Computed values

HSE06 on r2SCAN geometries gives an O atom (bonded to 2 In and 1 Ga; 3.33 Å from the defect) at interstitial H (charge -1; as a hydroxyl; nearest metals Ga at 2.4 Å, In at 2.7 Å, In at 2.8 Å, In at 2.8 Å and In at 3.2 Å) in amorphous ternary oxide containing indium and gallium in a mole ratio of 2 to 1 (remark: such values missed their lab check; a learned potential made the glass; it may ionize in a larger cell; metals trap two of the electrons, and in HSE06 such forms are almost never as stable as charge +1) a ¹⁷O quadrupole coupling C_Q (eQV_zz/h) of 5.89 MHz.
LAK on r2SCAN geometries gives an O atom (bonded to 2 In and 1 Zn; 3.74 Å from the defect) at an O vacancy (charge 0; the missing O was bonded to 1 In, 2 Ga and 1 Zn; nearest metals Ga at 1.5 Å, Ga at 1.7 Å, Zn at 2.2 Å, In at 2.4 Å and Ga at 3.5 Å) in InGaZnO4 (amorphous) (remark: such values missed their lab check; a learned potential made the glass) a ¹⁷O quadrupole coupling C_Q (eQV_zz/h) of 4.20 MHz.